Simulation summary

Calculations on the (0001) surface of AlGeSe (R-3m) with r2SCAN+D4 yield an IP of 4.53 eV.
With r2SCAN+rVV10, we obtain for the (10-1) surface of InV3O9 (C2/m) an IP of 7.54 eV.